[r2SCAN+rVV10] amorphous phase of Si4O5N2, reaction Si-O + HF → Si-F + H-O of one molecule with one Si-O bond, at one 1.61 Å bond picked as typical, with the attacked Si bonded to 2 O and 2 N, and the leaving O to 2 Si at an angle of 167° to the bond (remark: a learned potential made the glass): ΔZPE of the pre-reaction complex (vs. free molecule + bare glass) = 0.08 eV, zero-point energy correction to the reaction energy (relative to the free gas and the empty glass) = 0.12 eV
[r2SCAN+rVV10] amorphous carbon hydrogenated to 36 at.% H (model composition C96H54), reaction C=C + HF → C(F)-CH of one molecule with one C=C bond, at one 1.35 Å bond picked for a low transition state, with the attacked C bonded to 3 C, and the double bond's other C to 3 C at angles of 109° and 115° to the bond (remark: the glass is a bond-switching model): ΔZPE of the pre-reaction complex (vs. free molecule + bare glass) = 0.06 eV, zero-point energy (ZPE) contribution to the transition state energy, referenced to the isolated molecule and the empty glass = 0.05 eV, zero-point energy correction to the reaction energy (relative to the free gas and the empty glass) = 0.13 eV
[r2SCAN+rVV10] silicon-rich hydrogenated amorphous silicon nitride (SiN:H) with 13% H (modelled as Si52N56H16), reaction Si-H + H2O → Si-OH + H2 of one molecule with one Si-H bond, at one 1.48 Å bond picked as typical, with the attacked Si bonded to 1 H, 2 N and 1 Si, and the leaving H to 1 Si (remark: the glass is a bond-switching model): ΔZPE of the pre-reaction complex (vs. free molecule + bare glass) = 0.09 eV, zero-point energy (ZPE) contribution to the transition state energy, referenced to the isolated molecule and the empty glass = -0.03 eV, zero-point energy correction to the energy of reaction (from the gas-phase molecule and the empty glass, with the by-product released as free gas) = -0.13 eV
[r2SCAN+rVV10] sp²-bonded amorphous BN, reaction B-N + H2 → B-H + H-N of one molecule with one B-N bond, at one 1.44 Å bond picked as typical, with the attacked B bonded to 3 N, and the leaving N to 3 B at angles of 110° and 119° to the bond (remark: the glass is a bond-switching model): ΔZPE of the pre-reaction complex (vs. free molecule + bare glass) = 0.08 eV, zero-point energy correction to the reaction energy (relative to the free gas and the empty glass) = 0.31 eV
[r2SCAN+rVV10] hydrogenated amorphous silicon carbide (a-SiC:H, 42 at.% H, Si40C44H60 cell), reaction Si-Si + HCl → Si-Cl + H-Si of one molecule with one Si-Si bond, at one 2.39 Å bond picked as typical, with the attacked Si bonded to 1 H, 2 C and 1 Si, and the leaving Si to 2 C and 2 Si at angles of 95°, 115° and 130° to the bond (remark: the glass is a bond-switching model): ΔZPE of the pre-reaction complex (vs. free molecule + bare glass) = 0.06 eV, zero-point energy correction to the reaction energy (relative to the free gas and the empty glass) = 0.10 eV
[r2SCAN+rVV10] FSG dielectric (SiOF) with [F] = 7 at.% (Si36F8O68), reaction Si-F + HF → Si-F + HF of one molecule with one Si-F bond, at one 1.58 Å bond picked for a low transition state, with the attacked Si bonded to F at 1.58, O at 1.60, O at 1.61 and O at 1.61 Å, and the leaving F to Si at 1.58 Å, the 1st of 2 such (remark: the glass is a bond-switching model): ΔZPE of the pre-reaction complex (vs. free molecule + bare glass) = 0.07 eV, zero-point energy (ZPE) contribution to the transition state energy, referenced to the isolated molecule and the empty glass = 0.00 eV
[r2SCAN+rVV10] organosilica glass (SiCOH) with Si:CH3 = 3:1 (model composition Si30C10O55H30), reaction Si-CH3 + H2O → Si-OH + CH4 of one molecule with one Si-CH3 bond, at one 1.83 Å bond picked as typical, with the attacked Si bonded to O at 1.61, O at 1.62, O at 1.64 and C at 1.83 Å, and the leaving C to 3 H and 1 Si at angles of 110°, 111° and 112° to the bond (remark: the glass is a bond-switching model): ΔZPE of the pre-reaction complex (vs. free molecule + bare glass) = 0.09 eV, zero-point energy (ZPE) contribution to the transition state energy, referenced to the isolated molecule and the empty glass = -0.04 eV, zero-point energy correction to the energy of reaction (from the gas-phase molecule and the empty glass, with the by-product released as free gas) = 0.02 eV
[r2SCAN+rVV10] amorphous phase of ZrO2, reaction Zr-O + H2O → Zr-OH + H-O of one molecule with one Zr-O bond, at one 1.96 Å bond picked for a low product, with the attacked Zr bonded to 6 O, and the leaving O to 2 Zr at an angle of 146° to the bond (remark: a learned potential made the glass; other bonds change too): ΔZPE of the pre-reaction complex (vs. free molecule + bare glass) = 0.11 eV
[r2SCAN+rVV10] amorphous phase of Y2Si2O7, reaction Y-O + H2O → Y-OH + H-O of one molecule with one Y-O bond, at one 2.31 Å bond picked as typical, with the attacked Y bonded to 7 O, and the leaving O to 1 Si and 2 Y at angles of 87° and 127° to the bond (remark: a learned potential made the glass; other bonds change too): ΔZPE of the pre-reaction complex (vs. free molecule + bare glass) = 0.11 eV
[r2SCAN+rVV10] amorphous phase of As2Se3, reaction As-Se + H2O → As-OH + H-Se of one molecule with one As-Se bond, at one 2.43 Å bond picked as typical, with the attacked As bonded to 3 Se, and the leaving Se to 2 As at an angle of 98° to the bond (remark: a learned potential made the glass): ΔZPE of the pre-reaction complex (vs. free molecule + bare glass) = 0.06 eV, zero-point energy (ZPE) contribution to the transition state energy, referenced to the isolated molecule and the empty glass = -0.09 eV, zero-point energy correction to the reaction energy (relative to the free gas and the empty glass) = -0.02 eV
[r2SCAN+rVV10] amorphous silicon oxycarbide with 9% C and no H (modelled as Si42C10O64), reaction Si-O + HF → Si-F + H-O of one molecule with one Si-O bond, at one 1.7 Å bond picked for a low transition state, with the attacked Si bonded to 3 O and 1 C, and the leaving O to 2 Si at an angle of 125° to the bond (remark: the glass is a bond-switching model): ΔZPE of the pre-reaction complex (vs. free molecule + bare glass) = 0.06 eV, zero-point energy (ZPE) contribution to the transition state energy, referenced to the isolated molecule and the empty glass = -0.01 eV, zero-point energy correction to the reaction energy (relative to the free gas and the empty glass) = 0.11 eV
[r2SCAN+rVV10] BPSG dielectric containing three boron and two phosphorus atoms per 14 silicon atoms (represented by Si28B6P4O75), reaction Si-O + HF → Si-F + H-O of one molecule with one Si-O bond, at one 1.61 Å bond picked for a low product, with the attacked Si bonded to 4 O, and the leaving O to 1 B and 1 Si at an angle of 130° to the bond (remark: the glass is a bond-switching model): ΔZPE of the pre-reaction complex (vs. free molecule + bare glass) = 0.08 eV, zero-point energy (ZPE) contribution to the transition state energy, referenced to the isolated molecule and the empty glass = -0.01 eV, zero-point energy correction to the reaction energy (relative to the free gas and the empty glass) = 0.11 eV
[r2SCAN+rVV10] hydrogenated amorphous silicon carbonitride (a-SiCN:H, 39 at.% H, Si36N22C28H54 cell), reaction Si-N + H2 → Si-H + H-N of one molecule with one Si-N bond, at one 1.79 Å bond picked for a low transition state, with the attacked Si bonded to 1 N and 3 C, and the leaving N to 3 Si at angles of 106° and 115° to the bond (remark: the glass is a bond-switching model): ΔZPE of the pre-reaction complex (vs. free molecule + bare glass) = 0.02 eV, zero-point energy correction to the reaction energy (relative to the free gas and the empty glass) = 0.26 eV
[r2SCAN+rVV10] amorphous Si44O66 (SiOₓ, x = 1.5), reaction Si-O + HF → Si-F + H-O of one molecule with one Si-O bond, at one 1.65 Å bond picked for a low product, with the attacked Si bonded to 2 O and 2 Si, and the leaving O to 2 Si at an angle of 153° to the bond (remark: the glass is a bond-switching model): ΔZPE of the pre-reaction complex (vs. free molecule + bare glass) = 0.07 eV, zero-point energy (ZPE) contribution to the transition state energy, referenced to the isolated molecule and the empty glass = 0.00 eV, zero-point energy correction to the reaction energy (relative to the free gas and the empty glass) = 0.10 eV
[r2SCAN+rVV10] amorphous phase of Al2SiO5, reaction Si-O + NH3 → Si-NH2 + H-O of one molecule with one Si-O bond, at one 1.6 Å bond picked for a low product, with the attacked Si bonded to 4 O, and the leaving O to 1 Si and 1 Al at an angle of 156° to the bond (remark: a learned potential made the glass; other bonds change too): ΔZPE of the pre-reaction complex (vs. free molecule + bare glass) = 0.15 eV, zero-point energy correction to the reaction energy (relative to the free gas and the empty glass) = 0.16 eV
[r2SCAN+rVV10] OSG (SiCOH) with one methyl group per Si atom (modeled as Si22C22O33H66), reaction Si-CH3 + HF → Si-F + CH4 of one molecule with one Si-CH3 bond, at one 1.84 Å bond picked as typical, with the attacked Si bonded to 3 O and 1 C, and the leaving C to 3 H and 1 Si at angles of 110°, 111° and 113° to the bond (remark: the glass is a bond-switching model): ΔZPE of the pre-reaction complex (vs. free molecule + bare glass) = 0.08 eV, zero-point energy (ZPE) contribution to the transition state energy, referenced to the isolated molecule and the empty glass = -0.01 eV, zero-point energy correction to the energy of reaction (from the gas-phase molecule and the empty glass, with the by-product released as free gas) = 0.04 eV
[r2SCAN+rVV10] amorphous GeO2, reaction Ge-O + H2O → Ge-OH + H-O of one molecule with one Ge-O bond, at one 1.75 Å bond picked for a low transition state, with the attacked Ge bonded to 4 O, and the leaving O to 2 Ge at an angle of 126° to the bond (remark: a learned potential made the glass): ΔZPE of the pre-reaction complex (vs. free molecule + bare glass) = 0.12 eV, zero-point energy (ZPE) contribution to the transition state energy, referenced to the isolated molecule and the empty glass = 0.00 eV, zero-point energy correction to the reaction energy (relative to the free gas and the empty glass) = 0.11 eV
[r2SCAN+rVV10] hybrid organosilica glass (SiCOH) with CH2 substituted for one in four bridging oxygens (simulation cell Si32C16O48H32), reaction Si-O + H2 → Si-H + H-O of one molecule with one Si-O bond, at one 1.63 Å bond picked as typical, with the attacked Si bonded to 4 O, and the leaving O to 2 Si at an angle of 128° to the bond (remark: the glass is a bond-switching model): ΔZPE of the pre-reaction complex (vs. free molecule + bare glass) = 0.02 eV, zero-point energy (ZPE) contribution to the transition state energy, referenced to the isolated molecule and the empty glass = 0.11 eV, zero-point energy correction to the reaction energy (relative to the free gas and the empty glass) = 0.25 eV
[r2SCAN+rVV10] amorphous porous organosilicate (SiCOH) with a 2:3 molar ratio of methyl groups to silicon (Si27C18O45H54 structural model), reaction Si-CH3 + NH3 → Si-NH2 + CH4 of one molecule with one Si-CH3 bond, at one 1.84 Å bond picked as typical, with the attacked Si bonded to 3 O and 1 C, and the leaving C to 3 H and 1 Si at angles of 109°, 111° and 112° to the bond (remark: the glass is a bond-switching model): ΔZPE of the pre-reaction complex (vs. free molecule + bare glass) = 0.04 eV, zero-point energy (ZPE) contribution to the transition state energy, referenced to the isolated molecule and the empty glass = -0.05 eV, zero-point energy correction to the energy of reaction (from the gas-phase molecule and the empty glass, with the by-product released as free gas) = -0.01 eV
[r2SCAN+rVV10] amorphous Al2O3, reaction Al-O + NH3 → Al-NH2 + H-O of one molecule with one Al-O bond, at one 1.83 Å bond picked for a low transition state, with the attacked Al bonded to 5 O, and the leaving O to 3 Al at angles of 118° and 148° to the bond (remark: a learned potential made the glass; other bonds change too; includes a lasting rearrangement of the glass): ΔZPE of the pre-reaction complex (vs. free molecule + bare glass) = 0.18 eV, zero-point energy (ZPE) contribution to the transition state energy, referenced to the isolated molecule and the empty glass = 0.08 eV, zero-point energy correction to the reaction energy (relative to the free gas and the empty glass) = 0.14 eV
[r2SCAN+rVV10] bond-switching model of amorphous SiO2 at normal density, reaction Si-O + NH3 → Si-NH2 + H-O of one molecule with one Si-O bond, at one 1.61 Å bond picked as typical, with the attacked Si bonded to 4 O, and the leaving O to 2 Si at an angle of 146° to the bond (remark: the glass is a bond-switching model; other bonds change too): ΔZPE of the pre-reaction complex (vs. free molecule + bare glass) = 0.17 eV, zero-point energy correction to the reaction energy (relative to the free gas and the empty glass) = 0.13 eV
[r2SCAN+rVV10] amorphous phase of HfSiO4, reaction Hf-O + H2 → Hf-H + H-O of one molecule with one Hf-O bond, at one 1.94 Å bond picked for a low transition state and for a low product, with the attacked Hf bonded to 7 O, and the leaving O to 2 Hf at an angle of 122° to the bond (remark: a learned potential made the glass; other bonds change too): ΔZPE of the pre-reaction complex (vs. free molecule + bare glass) = 0.18 eV
[r2SCAN+rVV10] amorphous phase of InGaZnO4, reaction In-O + H2O → In-OH + H-O of one molecule with one In-O bond, at one 2.27 Å bond picked as typical, with the attacked In bonded to 6 O, and the leaving O to 2 Ga, 1 Zn and 1 In at angles of 95°, 96° and 96° to the bond (remark: a learned potential made the glass; other bonds change too): ΔZPE of the pre-reaction complex (vs. free molecule + bare glass) = 0.09 eV
[r2SCAN+rVV10] amorphous phase of ZrSiO4, reaction Zr-O + H2O → Zr-OH + H-O of one molecule with one Zr-O bond, at one 2.07 Å bond picked for a low transition state, with the attacked Zr bonded to 5 O, and the leaving O to 3 Zr at angles of 99° and 155° to the bond (remark: a learned potential made the glass; other bonds change too): ΔZPE of the pre-reaction complex (vs. free molecule + bare glass) = 0.14 eV
[r2SCAN+rVV10] amorphous phase of Si3N4, reaction Si-N + NH3 → Si-NH2 + H-N of one molecule with one Si-N bond, at one 1.84 Å bond picked as typical, with the attacked Si bonded to 4 N, and the leaving N to 3 Si at angles of 102° and 118° to the bond (remark: a learned potential made the glass; other bonds change too; the molecule is no longer intact at the start): ΔZPE of the pre-reaction complex (vs. free molecule + bare glass) = 0.21 eV
[r2SCAN+rVV10] P-doped silica glass (PSG, atomic P/Si = 1/8, Si32P4O74 supercell), reaction Si-O + HBr → Si-Br + H-O of one molecule with one Si-O bond, at one 1.63 Å bond picked for a low transition state, with the attacked Si bonded to 4 O, and the leaving O to 2 Si at an angle of 127° to the bond (remark: the glass is a bond-switching model): ΔZPE of the pre-reaction complex (vs. free molecule + bare glass) = 0.05 eV, zero-point energy correction to the reaction energy (relative to the free gas and the empty glass) = 0.13 eV
[r2SCAN+rVV10] amorphous SiOCN with 11% H (modelled as Si40O40N18C10H14), reaction Si-O + H2O → Si-OH + H-O of one molecule with one Si-O bond, at one 1.63 Å bond picked as typical, with the attacked Si bonded to 2 O, 1 N and 1 C, and the leaving O to 2 Si at an angle of 126° to the bond (remark: the glass is a bond-switching model): ΔZPE of the pre-reaction complex (vs. free molecule + bare glass) = 0.09 eV
[r2SCAN+rVV10] amorphous Si40O70 (SiOₓ, x = 1.75), reaction Si-O + HF → Si-F + H-O of one molecule with one Si-O bond, at one 1.63 Å bond picked as typical, with the attacked Si bonded to 3 O and 1 Si, and the leaving O to 2 Si at an angle of 147° to the bond (remark: the glass is a bond-switching model): ΔZPE of the pre-reaction complex (vs. free molecule + bare glass) = 0.07 eV
[r2SCAN+rVV10] amorphous phase of HfO2, reaction Hf-O + H2O → Hf-OH + H-O of one molecule with one Hf-O bond, at one 2.21 Å bond picked as typical, with the attacked Hf bonded to 6 O, and the leaving O to 4 Hf at angles of 92°, 97° and 121° to the bond (remark: a learned potential made the glass; other bonds change too): ΔZPE of the pre-reaction complex (vs. free molecule + bare glass) = 0.13 eV, zero-point energy correction to the reaction energy (relative to the free gas and the empty glass) = 0.13 eV